Computed values

In3SbTe2 (space group Immm) by r2SCAN meta-GGA -> computed band gap 0.00 eV
Ba2OTe (space group P4/nmm, no. 129) by HSE06+D3 -> computed band gap 2.53 eV [experiment: optical gap 3.0 eV (approximate value)]